DFT results

compound & symmetry & case & theory & result \\
\hline
RbSb(010) surface & P21/c & thickness t = 10.7 Å & HSE06 hybrid DFT & valence band maximum below the vacuum level 3.08 eV \\
NbVInC & P-3m1 & Ga substituting for In, 12.5% Ga & DFT-LDA & DOS near EF (about ±0.4 eV) 0.600 states/eV per atom \\
PtRh2Fe(100) surface & I-4m2 & thickness t = 3.8 Å & GGA-PBEsol & DOS near EF (about ±0.2 eV) 1.508 states/eV per atom; spin polarisation of the electronic states near the Fermi level -2.31 %; maximum site-projected spin moment 3.042 Bohr magnetons \\
Cs2CaCd2O4 & C2/m & N substituting for O (6-fold site), 1 in 12 & GGA-PBEsol & cell spin magnetic moment 1 Bohr magnetons; maximum site-projected spin moment 0.701 Bohr magnetons \\
ZrHfO4(010) surface & Pc & thickness t = 10.1 Å & PBE0@PBE & valence band maximum below the vacuum level 8.62 eV \\
Ca2RbCsAs2 & P4mm & - & HSE06 hybrid DFT & unit-cell edge length a 5.177 Å; length of lattice vector c 8.147 Å; theoretical density 3.409 g/cc; average nearest-neighbor distance 3.200 Å; average distance from Cs to its 14 nearest neighbors 4.066 Å \\
Al3MnY3SiGe & P-6 & - & PBEsol+SOC & magnetic moment per atom 0.19 μB/atom \\
B8 AlP & - & In dopant on an Al site (InAl), 1/18 substitution & revTPSS & DOS near EF (about ±0.4 eV) 0.190 states/eV per atom \\